Computed values

hydroxylated monoclinic ZrO2(-111) surface (4.5 bridging OH/nm²), surface Zr atom (bonded to 7 O, and to O of the adsorbate; 1.7 Å below the adsorbate-free surface's top heavy atom) beside adsorbed atomic O, at a coverage of 0.75/nm²
functional: r2SCAN ΔSCF on r2SCAN+rVV10 geometries
remark: its lab check passed, but had no case like this; a bond of the surface opens; less sure for a transition metal in a compound
binding energy offset of the zirconium 3d5/2 photoemission peak from the substrate's own peak: 0.18 eV
Zr 3d5/2 XPS shift due to initial-state effects, measured from the substrate's own peak: 0.12 eV
Zr 3d5/2 core-level shift from the substrate line (final-state part only): 0.06 eV

(101) facet of SiO2 in the α-cristobalite phase capped with 4.9 F per nm², Zr atom (in C9H17N2Zr; bonded to 2 N and 5 C, and to F of the surface) of reacted ZrCp(NMe2)3 (split into C9H17FN2Zr (with F from the slab, with no bond to the surface) and C2H6N (on Si)), at a coverage of 0.61/nm²
functional: HSE06 ΔSCF on r2SCAN+rVV10 geometries
remark: not checked against measurements; other products may be lower; less sure for a transition metal in a compound
shift in Zr 3d5/2 binding energy from Zr bonded to 3 N and 5 C in gas-phase ZrCp(NMe2)3: 1.00 eV